DFT results

Task: estimate the r²SCAN result for Y$_{3}$Ir$_{2}$Cu in Pnma, No. 62.
Answer: electric field gradient V$_{zz}$ at Cu 6.31 ×10²¹ V/m², asymmetry parameter η of the Cu EFG tensor 0.19, magnitude of e²qQ/h at the Cu site 33.6 MHz and highest ν$_{NQR}$(Cu) 16.9 MHz

Q: What does r²SCAN give for Ba$_{2}$IrPt$_{3}$Sn$_{4}$ in P$\bar{4}$m2, No. 115?
A: The electric field gradient V$_{zz}$ at Ba is 1.91 ×10²¹ V/m², the asymmetry parameter η of the Ba EFG tensor is 0.21, the magnitude of e²qQ/h at the Ba site is 10.9 MHz and the highest ν$_{NQR}$(Ba) is 5.48 MHz.